DFT results

Crystal	Space group	Case	Theory	Result
In3Al2As5	R3m	+1.5% uniaxial strain along [0001]	MACE-MPA-0 (machine-learned potential)	strain-induced change in total energy 1.691 meV atom⁻¹; σ (uniaxial, tension positive) 1.336 GPa
triclinic CsTaOBrF3	#1	-	r2SCAN+D3(BJ)	Voigt–Reuss–Hill shear modulus 6.76 GPa; E_VRH 17.52 GPa; Poisson's ratio (Voigt–Reuss–Hill average) 0.295; speed of sound (longitudinal, polycrystalline) 2.189 km s⁻¹; shear sound speed (polycrystalline) 1.180 km s⁻¹
MgGaAlSeSTe2	P1	+1.5% biaxial strain in the (010) plane, other dimensions held	PBEsol	strain-induced change in total energy 3.249 meV atom⁻¹; mean biaxial stress (tension positive) 1.223 GPa
tetragonal Ru3HgSiGe	#139	-	BEEF-vdW	formation energy per atom -0.1 eV per atom